An O atom (bonded to 1 In, 1 Ga and 1 Zn; 3.54 Å from the defect) at an O vacancy holding one H (charge +1; as H on metal; the missing O was bonded to 2 In, 1 Ga and 1 Zn; nearest metals Ga at 1.8 Å, Zn at 2.2 Å, In at 2.6 Å, In at 2.8 Å and Ga at 3.3 Å) in amorphous InGaZnO₄ generated with a cooling rate of 270 K/ps was studied in HSE06 on r2SCAN geometries (remark: such values missed their lab check; a learned potential made the glass), where its NQCC C_Q for ¹⁷O equals 5.41 MHz.